Q: What does PBEsol give for Au2SnSb [No. 187]?
A: The formation energy per atom is -0.14 eV/atom.

Task: estimate the PBEsol result for Ir4Pd5 [No. 139].
Answer: electronic density of states near the Fermi level (within about 0.2 eV) 1.174 states/eV per atom

Q: What does BEEF-vdW give for Y2CoPdC [No. 123] (+2% biaxial strain in the (001) plane)?
A: The mean atomic volume is 18.6 Å^3/atom.

Task: estimate the HSE06 result for V2CrRh9 [No. 123] (remark: doubtful).
Answer: formation energy per atom -0.38 eV/atom

Q: What does r2SCAN+D3(BJ) give for Hf2SnTe6 [No. 12]?
A: The electronic density of states near the Fermi level (within about 0.2 eV) is 0.316 states/eV per atom, the Voigt–Reuss–Hill shear modulus is 12.92 GPa, the polycrystalline Young's modulus (Hill) is 33.01 GPa and the Poisson's ratio (Voigt–Reuss–Hill average) is 0.277.

Q: What does evGW0@r2SCAN give for bis(methylammonium) hexafluorosilicate (C2H12F6N2Si) [No. 15] (at 3 GPa)?
A: The calculated E_g (direct) is 11.88 eV.

Task: estimate the r2SCAN result for Sc2TiN3 [P-3m1] (on the lattice of Sc2HfN3).
Answer: average nearest-neighbor distance 2.236 angstrom and Ti-site bond length averaged over the 6 nearest neighbours 2.202 angstrom

Task: estimate the HISS result for MnCoPd2Ni2 [No. 10] (-0.75% uniaxial strain along [010]) (remark: doubtful: the cell isn't fully relaxed).
Answer: net magnetic moment μ 1.43 μ_B/atom